{"formula": "LaCo2Al2", "sg": "I4/mmm", "case": "(001) surface", "xc": "r²SCAN", "surface formation energy [J/m²]": 0.43}
{"formula": "BaAgScTe3", "sg": "Cmcm", "xc": "r²SCAN", "mass per unit volume [g/cc]": 6.01, "E_compound − E_competing phases [meV per atom]": 24, "crystal binding energy relative to isolated atoms [eV atom⁻¹]": 3.97}